At the DFT-r2SCAN level, Ni6CuAl (P4/mmm) shows a volume-normalized absorption cross section of a small nanosphere in water (400–700 nm) of 17 μm²/μm³ and a volume-normalized absorption cross section of a small nanosphere in water (700–1350 nm) of 3.7 μm²/μm³.